Computed values

Task: estimate the optB86b-vdW result for a (110) slab of NaCl-type rubidium hydride (thickness t = 8.4 Å).
Answer: electron affinity 1.4 eV

Task: estimate the DFT-PBEsol result for a (010) slab of ditantalum pentoxide [Cmmm] (thickness t = 19.5 Å).
Answer: electron affinity 4.8 eV
As measured, Ta2O5 (phase not stated) has an electron affinity of 3.3 eV.

Q: What does DFT-PBE give for the (11-20) surface of TiGeCSi [P3m1] (3.6 Å film)?
A: The electron affinity is 3.2 eV.

Q: What does DFT-PBE give for a (010) slab of La2OS2 [Pnma] (thickness t = 4.1 Å)?
A: The electron affinity is 2.5 eV.

Q: What does PBE0@PBE give for a (311) slab of cubic strontium difluoride [Fm-3m] (thickness t = 10.4 Å)?
A: The electron affinity is 1.0 eV.

Task: estimate the HSE06+D3(BJ) result for the (101) surface of Bi2O2Se [I4/mmm] (3.7 Å film).
Answer: electron affinity 3.2 eV

Q: What does DFT-PBE give for a (111) slab of dicesium tin hexaiodide [Fm-3m] (thickness t = 20.0 Å)?
A: The electron affinity is 5.4 eV.

Q: What does DFT-PBEsol give for a two-dimensional (2D) nanosheet of W3Se5S (remark: doubtful)?
A: The electron affinity is 3.7 eV.

Q: What does DFT-PBE give for a (001) slab of silver diphosphide [P2_1/c] (thickness t = 7.1 Å)?
A: The electron affinity is 5.1 eV.

Task: estimate the DFT-PBE result for a (100) slab of t-zirconium(IV) oxide (thickness t = 7.2 Å).
Answer: electron affinity 2.5 eV
Measurements on ZrO2 (phase not stated) find an electron affinity of 2.07 eV.

Task: estimate the DFT-PBE result for a (11-20) slab of MgCdZn2S4 (magnesium cadmium zinc sulfide) [P3m1] (thickness t = 7.9 Å).
Answer: electron affinity 3.8 eV

Task: estimate the DFT-PBEsol result for the (11-20) surface of CdSiN2 [R3m] (7.8 Å film).
Answer: electron affinity 4.6 eV

Task: estimate the DFT-PBEsol result for the (10-10) surface of Li2HCl [R-3m] (5.8 Å film).
Answer: electron affinity 1.7 eV

Task: estimate the DFT-PBE result for a (100) slab of α-anhydrous cadmium sulfate [Pmn2_1] (thickness t = 13.2 Å).
Answer: electron affinity 4.8 eV

Task: estimate the DFT (LDA) result for a (11-20) slab of GaAlNAs [P3m1] (thickness t = 5.3 Å).
Answer: electron affinity 4.3 eV

Q: What does PW91 give for a thin (010)-oriented layer of Ga2AlAsSb2 (t_film ≈ 9 Å, surface ∥ parent {100}_tet)?
A: The electron affinity is 4.0 eV.

Q: What does DFT (r2SCAN) give for the (11-20) surface of NaCrSe2 [R-3m] (7.6 Å film)?
A: The electron affinity is 4.2 eV.

Task: estimate the DFT-PBEsol result for a (001) slab of SnGe2 (tin germanide) [C2/m] (H-terminated 10.8 Å slab).
Answer: electron affinity 4.0 eV

Q: What does PBE+D3(BJ) give for a sheet of BiSbTe3 [R3m] (1 layer)?
A: The electron affinity is 4.2 eV.

Q: What does DFT (LDA) give for a two-dimensional (2D) nanosheet of 12R-plumbous iodide (2-layer stack)?
A: The electron affinity is 4.2 eV.

Q: What does DFT (LDA) give for a two-dimensional (2D) nanosheet of ZrPtS2Se2 [Pm] (2-layer stack) (remark: doubtful)?
A: The electron affinity is 5.2 eV.

Q: What does SCAN give for the (001) surface of MgO [Fm-3m] (4.3 Å film)?
A: The electron affinity is 1.5 eV.
Experimentally, MgO (Fm-3m) has an electron affinity of 1 eV.

Q: What does DFT-PBE give for a (110) slab of rokühnite (H4FeO2Cl2) (thickness t = 17.3 Å)?
A: The electron affinity is 4.0 eV.

Q: What does DFT (LDA) give for a (111) slab of cubic rubidium hexaiodoplatinate(IV) (thickness t = 6.4 Å)?
A: The electron affinity is 4.8 eV.